{"formula": "monoclinic HfO2", "case": "Tc at the Hf position, net spin 1 μB at charge -4 and 0 μB at charge -5", "xc": "HISS", "remark": "one charge is never the lowest (negative U); such values missed their lab check", "vertical photoionization energy for electron emission from charge state -5 [eV]": 1.56}
{"formula": "2H-AlN", "case": "interstitial N, in its lowest form at each charge", "xc": "HSE06", "remark": "not checked against measurements", "relaxation volume ΔV_rel of the 0 charge state [Å3]": 10.9, "slope of the defect formation energy versus biaxial strain in the (001) plane (tensile positive) for charge state 0 [meV/%]": -251, "rate of change of the formation energy with uniaxial-stress tensile strain along [100], q = 0, lowest value over orientations [meV/%]": -115, "strain derivative of the defect formation energy for uniaxial stress along [100] (tensile strain positive), charge state 0, maximum over defect orientations [meV/%]": -37}
{"formula": "amorphous indium gallium zinc oxide with an atomic ratio of In:Ga:Zn = 2:1:2", "case": "random atom, defect-free", "xc": "r2SCAN ΔSCF", "remark": "not checked against measurements; a learned potential made the glass", "XPS binding-energy shift of In 3d from the indium average in the defect-free film (highest value among 8 sites) [eV]": 0.21, "1-sigma scatter of the indium 3d core-electron binding energy shift (ΔCEBE) across 8 sites [eV]": 0.22, "site-averaged O 1s CLS (32 sites, site BE minus mean O BE in the defect-free film) [eV]": -0.09, "Eb(O 1s, lowest of 32 sites) − Eb(O 1s, defect-free film mean) [eV]": -0.70, "XPS binding-energy shift of O 1s from the oxygen average in the defect-free film (highest value among 32 sites) [eV]": 0.52, "1-sigma scatter of the oxygen 1s core-electron binding energy shift (ΔCEBE) across 32 sites [eV]": 0.32}
{"formula": "amorphous indium gallium zinc oxide with an atomic ratio of In:Ga:Zn = 4:1:1", "case": "In atom (neighbours O at 2.12, 2.19, 2.20, 2.28, 2.30 and 2.31 Å; nearest metal Ga at 3.13 Å; 3.01 Å from the defect) at interstitial H (charge 0; as H on metal; nearest metals In at 2.2 Å, In at 2.6 Å, Ga at 2.6 Å, In at 2.7 Å and In at 3.0 Å)", "xc": "HSE06 on r2SCAN geometries", "remark": "a learned potential made the glass; the structure isn't a minimum in HSE06; this form is never the stable one in HSE06", "integrated s spin density within the atom's PAW sphere [electrons]": -0.001, "p spin population ρp inside the atom's PAW sphere [electrons]": -0.001, "nd↑ − nd↓ in the atom's PAW sphere [electrons]": 0.000}